Calculated properties

| Crystal | Space group | Theory | Remark | Debye temperature from elastic constants [K] |
|---|---|---|---|---|
| LaWN2 | C2/m | DFT-r2SCAN | - | 477.2 |
| YInN2 | Pmmm | SevenNet-l3i5 (machine-learned potential) | - | 470.4 |
| ZnHg2SSe2 | Cmc21 | PET-MAD-S 1.6+D3(BJ) (machine-learned potential) | - | 178.7 |
| V2IrRh5 | Amm2 | DFT-r2SCAN | - | 484.5 |
| Sr2CuGe2 | C2/m | DFT-PBEsol | - | 266.1 |
| VMoCu10 | C2/m | MACE-MPA-0 (machine-learned potential) | - | 331.1 |
| KRbMnF5 | Pmmm | DFT-r2SCAN | - | 246.8 |
| VMoFe2 | P4/mmm | DFT-r2SCAN | - | 540.8 |
| PtAgHg3Cu3 | Pmmm | SevenNet-0 (machine-learned potential) | - | 127.4 |
| LaFePtB2 | F222 | DFT-PBEsol | doubtful: it relaxed to a cell whose proportions differ from the given one's by over 8% | 408.3 |
| Mg2Zn2S3Te | Cm | DFT-PBEsol | - | 285.8 |
| MnPtCo2Ni4B8 | Cm | MACE-MPA-0 (machine-learned potential) | - | 526.2 |
| K2SrCd2O4 | C2/m | DFT-PBEsol | - | 304.9 |
| Y2ScIrGa3Sn2 | Amm2 | PET-MAD-S 1.6 (machine-learned potential) | - | 286.5 |
| ZrCr3Mo3P4 | P-6m2 | SevenNet-l3i5 (machine-learned potential) | - | 414.4 |
| Zr3Co3ZnHg2 | Amm2 | DFT-r2SCAN | doubtful | 296.4 |